Calculated properties

According to PBEsol, Be replacing Ga in wurtzite GaN (space group P6_3mc, no. 186) (charge -1) has an on-site spring constant k_min of beryllium in the most compliant direction of 9.7 eV/Å², a middle eigenvalue of the on-site force-constant matrix of Be of 9.9 eV/Å² and an on-site IFC of Be (stiffest axis) of 9.9 eV/Å².

According to PBEsol, Be on C's site in 3C-SiC (space group F-43m) (neutral, 2 unpaired electrons) (remark: from a small supercell, whose images affect the defect strongly) has an on-site spring constant k_min of beryllium in the most compliant direction of 12.0 eV/Å², a middle eigenvalue of the on-site force-constant matrix of Be of 12.3 eV/Å² and an on-site IFC of Be (stiffest axis) of 19.1 eV/Å².

According to HSE06, Be replacing Hf in monoclinic HfO2 (space group P2_1/c, no. 14) (charge -2, Be relaxed off the site, like an interstitial beside a vacancy) has an on-site spring constant k_min of beryllium in the most compliant direction of 8.7 eV/Å², a middle eigenvalue of the on-site force-constant matrix of Be of 17.6 eV/Å² and an on-site IFC of Be (stiffest axis) of 27.1 eV/Å².

At the PBEsol level, Be replacing Ga in cubic GaAs (charge -1) shows an isotropic on-site force constant of Be of 7.1 eV/Å².